KVO3 (Pbcm): theory against experiment

Static dielectric constant: calculated: HSE06+D3 11.2; r2SCAN+rVV10 10.6; r2SCAN+D4 11.4; revPBE+D3 11.1; r2SCAN0 11.9; r2SCAN+D3 11; DFT (r2SCAN) 12.2; r2SCANh 12; PBE+D3 12.8 | lab: 9.5 (single crystal, along Z)
Density: calculated: r2SCAN+rVV10 3.02 g/cm³; r2SCAN+U 2.93 g/cm³; DFT (r2SCAN) 2.93 g/cm³; r2SCAN+U+rVV10 3.02 g/cm³; hybrid DFT (HSE06) 2.81 g/cm³; DFT (PBE) 2.73 g/cm³ | lab: 2.848 g/cm³ (orthorhombic, calculated from measured cell, X-ray density); 2.9 g/cm³ (orthorhombic, directly measured)
Bulk modulus: calculated: DFT (r2SCAN) 32 GPa; r2SCAN+U 32 GPa; r2SCAN+rVV10 37 GPa; r2SCAN+U+rVV10 37 GPa | lab: 84.7 GPa (single crystal, isothermal, linear P-V fit, single-crystal XRD)